- monoclinic Ga2O3, calcium-titanium pair (Ca_{Ga}–Ti_{Ga}), net charge +1, electron spin 1/2, host Ga sites with 6 bonds to O averaging 2.00 Å and 6 averaging 2.00 Å, symmetry close to C1: r2SCAN on HSE06 geometries total net spin on calcium atoms 0.00 electrons, total net spin on gallium atoms -0.02 electrons, total net spin on oxygen atoms 1.02 electrons, total net spin on titanium atoms 0.00 electrons
- monoclinic ZrO2 (P21/c), Ca on Zr's site next to Ta on Zr's site, charge -2, spin 1/2, about C1 symmetry: r2SCAN on HSE06 geometries total net spin on calcium atoms 0.00 electrons, total net spin on oxygen atoms 0.25 electrons, total net spin on tantalum atoms 0.57 electrons, total net spin on zirconium atoms 0.18 electrons